crystal & symmetry & case & functional & remark & result & measured \\
\hline
SnVS$_4$ & Imma, no. 74 & - & MACE-MPA-0 (machine-learned potential) & - & ΔE$_f$ -0.56 eV per atom & - \\
Sn$_3$TiS$_8$ & R-3m, no. 166 & - & DFT (LDA) & - & volume per atom 21.4 Å^3/atom & - \\
PtTiSi & F-43m, no. 216 & -1.6% biaxial strain in the (001) plane & PBE0 & - & computed minimum direct band gap 3.229 eV & - \\
omega-phase Ti & - & - & PBE+rVV10L & - & computed band gap 0.00 eV & Ti (P63/mmc): band gap 0 eV (a metal, no gap) \\
WNbS$_4$ & - & freestanding sheet, +0.8% biaxial strain in its plane & MACE-MPA-0 (machine-learned potential) & - & frequency of the lowest Γ-point optical mode (negative values denote imaginary frequencies) 100.0 1/cm & - \\
Mg$_5$Cd$_3$S$_8$ & P3m1, no. 156 & - & DFT (PBEsol) & - & computed minimum direct band gap 1.727 eV & - \\
Sn$_2$Ni$_2$CuAg$_3$ & P-4m2, no. 115 & -0.8% biaxial strain in the (001) plane & SevenNet-0 (machine-learned potential) & - & E(ε) − E(0) 0.448 meV per atom; mean biaxial stress (tension positive) -0.579 GPa & - \\
Pt3Au2CuSn6 & P-3m1 & - & DFT (PBE) & doubtful & c lattice constant 16.64 Å & - \\
hexagonal ThCu$_{2}$H$_{2}$ & No. 191 & - & PET-OMat-S (machine-learned potential) & - & volume per atom 12.1 Å^3/atom & - \\
WMoN2 & Cc & +1.5% biaxial strain in the (010) plane & MACE-MPA-0 (machine-learned potential) & doubtful & E(ε) − E(0) 11.46 meV per atom; mean biaxial stress (tension positive) 12.07 GPa & - \\
Ti$_3$NbSi$_2$Ge$_2$ & Pmm2, no. 25 & +0.8% biaxial strain in the (001) plane & DFT (PBEsol) & - & volume per atom 15.5 Å^3/atom & - \\
MnAg$_2$LiO$_3$ & P4$_2$/mnm, no. 136 & - & PBE+U & - & a-axis length 9.576 Å; c lattice constant 4.217 Å & - \\
BeZnS2 & P3m1 & - & DFT (PBE) & - & volume per atom 17.3 Å^3/atom & - \\
Cu2InAlO4 & P2/m & - & DFT (r2SCAN) & - & computed minimum direct band gap 1.512 eV & - \\
WHf$_3$O$_8$ & Amm2, no. 38 & - & PET-OMat-S (machine-learned potential) & without LO-TO splitting & highest Γ-point phonon frequency 651 1/cm & - \\
In3AlN4 & Pm & +3% biaxial strain in the (001) plane, other dimensions held & LAK & - & electron effective mass m* 0.11 m0 & - \\
AlNiCo & Cm, no. 8 & -2% biaxial strain in the (001) plane & DFT (PBE) & - & magnetization M 0.27 μ_B/atom & - \\
SnSiGe$_2$ & Pm, no. 6 & +1.5% biaxial strain in the (100) plane & DFT (PBE) & - & density of states within about 0.4 eV of the Fermi energy 0.083 states/eV per atom; E(ε) − E(0) 4.131 meV per atom; mean biaxial stress (tension positive) 1.702 GPa & - \\
TiPt$_4$Si$_3$ & Pm, no. 6 & -2.4% biaxial strain in the (010) plane, other dimensions held & DFT (PBEsol) & - & density of states within about 0.2 eV of the Fermi energy 0.347 states/eV per atom; mean biaxial stress (tension positive) -9.404 GPa & - \\
Y$_5$N$_3$P$_2$ & R-3m, no. 166 & - & LAK & doubtful: it includes the strain energy of another functional's geometry & ΔE$_f$ -1.65 eV per atom & - \\
NiRuSi$_2$ & P4/mmm, no. 123 & at 1.5 GPa & PET-OMat-S (machine-learned potential) & without LO-TO splitting & highest Γ-point phonon frequency 439 1/cm & - \\
Ta3Nb5P8 & P3m1 & - & PET-OMat-S (machine-learned potential) & - & volume per atom 16.1 Å^3/atom & - \\
V$_2$Nb$_2$BaO$_{11}$ & R-3m, no. 166 & - & DFT (PBE) & - & a-axis length 5.600 Å; c lattice constant 28.61 Å; crystal density 3.854 g/cc; mean nearest-neighbour (NN) spacing 1.846 Å & - \\
Mo$_2$W$_3$ & Fmmm, no. 69 & -2.4% biaxial strain in the (100) plane & DFT (PBEsol) & - & density of states within about 0.2 eV of the Fermi energy 0.511 states/eV per atom; E(ε) − E(0) 34.90 meV per atom; mean biaxial stress (tension positive) -14.75 GPa & - \\
1T-SnSe2 & P-3m1 & +2% biaxial strain in the (0001) plane, other dimensions held & MACE-MPA-0+D3(BJ) (machine-learned potential) & without LO-TO splitting & highest Γ-point phonon frequency 205 1/cm & - \\
InGa3O6 & Cm & - & DFT (PBEsol) & - & volume per atom 11.4 Å^3/atom & - \\
La$_2$O$_3$ & P6/mmm, no. 191 & +1% biaxial strain in the (0001) plane & DFT (PBEsol) & - & frequency of the lowest Γ-point optical mode (negative values denote imaginary frequencies) 69.36 1/cm; ε$_∞$ (isotropic average) 3.707; directionally averaged long-wavelength refractive index 1.925 & unstrained La2O3 (P-3m1): electronic permittivity 4 (from refractive index squared), refractive index 2.03 (at 589 nm) \\
CuAgCl$_2$ & P3m1, no. 156 & - & DFT (PBE) & - & computed band gap 0.41 eV & - \\
LaLiSb$_2$O$_7$ & I-4m2, no. 119 & -4.5% biaxial strain in the (001) plane, other dimensions held & PET-OMat-S+D3(BJ) (machine-learned potential) & - & E(ε) − E(0) 43.89 meV per atom; mean biaxial stress (tension positive) -12.61 GPa & - \\
SnSi3C4 & P3m1 & +1% biaxial strain in the (0001) plane & DFT (PBEsol) & - & E(ε) − E(0) 3.391 meV per atom; mean biaxial stress (tension positive) 4.666 GPa & - \\
SnSb & Pm-3m, no. 221 & on the lattice of BiSb & DFT (r2SCAN) & - & mean nearest-neighbour (NN) spacing 3.362 Å; average distance from the Sn site to its 8 nearest neighbors 3.362 Å & - \\
MgSc2O4 & I4/mmm & - & MACE-MPA-0 (machine-learned potential) & without LO-TO splitting & highest Γ-point phonon frequency 861 1/cm & - \\